When the production of CH$_{3}$⁻ plus CH$_{2}$Cl by dissociative attachment of a free electron to vapor-phase C$_{2}$H$_{5}$Cl (parent molecule: chloroethane) is calculated with PBE0-D3(BJ)//ωB97X-D3(BJ) (remark: not checked against measurements), the thermodynamic threshold (T = 0 K) is 3.74 eV. When the surface dissociation step SiF$_{2}$* + * → SiF* + F* on Co/Si-terminated CoSi(100) is calculated with rev-vdW-DF2 (remark: not checked against measurements), the surface reaction energy ΔE, each adsorbate in its own cell is 0.56 eV. We ran rev-vdW-DF2 on an ordered monolayer of the amine C12H27N (R-NH2 → RNH2*, R = dodecyl) on clean monoclinic HfO$_{2}$($\bar{1}$11) (2.29 molecules per nm², 1 per cell) (remark: this kind of calculation missed its lab check; such changes were mostly too negative) and found that its work function shift ΔΦ on coating (vacuum-level step, excluding band bending) is -1.70 eV. When an ordered monolayer of the carboxylic acid C11H5F17O2 (R-COOH → RCOO* + ½ H2, R = 1H,1H,2H,2H-perfluorodecyl) on clean Ru(0001) (2.65 molecules per nm², 1 per cell) is calculated with rev-vdW-DF2, the number of gauche dihedrals in the tail chains is 0 per cell, the average number of bonds anchoring the adsorbate to the surface is 2 per molecule and the mean bond length between adsorbate O and surface Ru is 2.09 Å.